Computed values

Within HSE06 hybrid DFT, a neutral Ni-on-Ge antisite defect (Ni_Ge) (9-fold site) in Hf₂TiNi₄Ge₄ (space group Immm) (vs. pure elements, 33 atoms/cell) (remark: doubtful: it includes the strain energy of another functional's geometry) is found to have an E_form of 2.43 eV.
Within r2SCAN meta-GGA, a neutral Ba interstitial (Baᵢ) in Ba₂Al (space group I4/mmm) (27-atom cell, Al-rich growth conditions) is found to have an E_form of 1.08 eV.
Within r2SCAN meta-GGA, a neutral vacancy on the Ta sublattice (V_Ta) (site 1 of 2) in TaWC (space group P3̄m1) (vs. pure elements, 48 atoms/cell) is found to have an E_form of 4.55 eV.
A neutral vacancy on the Mg sublattice (V_Mg) in BaMg₂S₃ (space group Immm) (vs. pure elements, 30 atoms/cell) was studied in vdW-DF2, where its E_form equals 5.09 eV.
Within DFT (PBEsol), a neutral W vacancy (site 1 of 2) in W2Ru3Co3 (space group P-6m2) (24-atom cell, from the pure elements) is found to have an E_form of 4.00 eV.
Within BEEF-vdW, a neutral Sr vacancy (5-fold site) in Sr5Sn3 (space group Fmmm) (32-atom cell, Sn-rich) (remark: doubtful: it includes the strain energy of another functional's geometry) is found to have an E_form of 1.16 eV.
Within HSE06 hybrid DFT, a neutral vacancy on the Ac sublattice (V_Ac) in Na₂AcYSe₄ (space group P2/m) (vs. pure elements, 32 atoms/cell) (remark: doubtful: it includes the strain energy of another functional's geometry) is found to have an E_form of 9.55 eV.
A neutral vacancy on the Al sublattice (V_Al) (site 1 of 2) in InAl₄N₅ (space group Imm2) (vs. pure elements, 50 atoms/cell) was studied in DFT (PBEsol), where its E_form equals 9.51 eV.
Within r2SCAN meta-GGA, a neutral In-on-La antisite defect (In_La) in La₂IrIn₈ (space group P4/mmm) (vs. pure elements, 33 atoms/cell) is found to have an E_form of 3.23 eV.
Within DFT-LDA, a neutral vacancy on the N sublattice (V_N) in ScCoBN (space group P4/nmm) (vs. pure elements, 32 atoms/cell) (remark: doubtful: it includes the strain energy of another functional's geometry) is found to have an E_form of 3.89 eV.
A neutral vacancy on the Hf sublattice (V_Hf) in hafnium titanate (space group P2₁) (vs. pure elements, 24 atoms/cell) was studied in SevenNet-l3i5 (machine-learned potential), where its E_form equals 14.65 eV.
A neutral Rb vacancy in RbAsO2 (space group Pbcm) (32-atom cell, from the pure elements) was studied in AM05 (remark: doubtful: it includes the strain energy of another functional's geometry), where its E_form equals 4.20 eV.
Within PET-OMat-S (machine-learned potential), a neutral vacancy on the Ag sublattice (V_Ag) (14-fold site) in Mg₂Sc₃Ag₃ (space group C2/m) (vs. pure elements, 32 atoms/cell) is found to have an E_form of 1.33 eV.
A neutral vacancy on the B sublattice (V_B) in YNi₅B₂ (space group Immm) (vs. pure elements, 32 atoms/cell) was studied in r2SCAN meta-GGA, where its E_form equals 1.95 eV.
A neutral vacancy on the Al sublattice (V_Al) in RhCuAl₂ (space group Fm3̄m) (vs. pure elements, 32 atoms/cell) was studied in HSE06 hybrid DFT (remark: doubtful: it includes the strain energy of another functional's geometry), where its E_form equals 1.90 eV.
A neutral vacancy on the O sublattice (V_O) (site 1 of 8) in TiGeO₄ (space group Cm) (vs. pure elements, 36 atoms/cell) was studied in DFT-LDA (remark: doubtful: it includes the strain energy of another functional's geometry), where its E_form equals 4.52 eV.
Within DFT-LDA, a neutral vacancy on the I sublattice (V_I) (site 3 of 3) in Y₂I₃ (space group C2/m) (30-atom cell, I-rich growth conditions) (remark: doubtful: it includes the strain energy of another functional's geometry) is found to have an E_form of 3.73 eV.
A neutral Sc-on-Y antisite in YScGe2 (space group Pmc21) (32-atom cell, from the pure elements) was studied in r2SCAN meta-GGA, where its E_form equals 0.17 eV.
Within DFT (PBEsol), a neutral Zr-on-W antisite defect (Zr_W) in ZrWO₄ (space group I4₁/amd) (vs. pure elements, 24 atoms/cell) is found to have an E_form of -5.84 eV.
Within HSE06 hybrid DFT, a neutral vacancy on the Ni sublattice (V_Ni) in PdNi₃GeSi₃ (space group R3) (vs. pure elements, 32 atoms/cell) (remark: doubtful: it includes the strain energy of another functional's geometry) is found to have an E_form of 0.83 eV.
A neutral vacancy on the Te sublattice (V_Te) (site 2 of 2) in LaCu₂BiO₂Te₂ (space group P4mm) (vs. pure elements, 32 atoms/cell) was studied in HSE06 hybrid DFT (remark: doubtful: it includes the strain energy of another functional's geometry), where its E_form equals 2.94 eV.
A neutral Ir interstitial in Ir2Cu3Al5 (space group C2/m) (30-atom cell, from the pure elements) was studied in HSE06 hybrid DFT (remark: doubtful: it includes the strain energy of another functional's geometry), where its E_form equals -1.06 eV.
A neutral vacancy on the N sublattice (V_N) (next to 4 In) in In₂AlN₂As (space group P3m1) (vs. pure elements, 24 atoms/cell) was studied in r2SCAN+SOC (remark: doubtful: it includes the strain energy of another functional's geometry), where its E_form equals 1.56 eV.
A neutral vacancy on the As sublattice (V_As) in MgRh₆SiAs₃ (space group P6̄m2) (vs. pure elements, 33 atoms/cell) was studied in SG4 (remark: doubtful: it includes the strain energy of another functional's geometry), where its E_form equals 2.94 eV.